Computed values

1. La3Cu4In2 (space group C2/m): r2SCAN meta-GGA interband ε2 (0.5 eV) 76, interband ε2 (0.75 eV) 49, interband ε2 (1 eV) 34, interband ε2 (1.25 eV) 28, interband ε2 (1.5 eV) 24, interband ε2 (2 eV) 17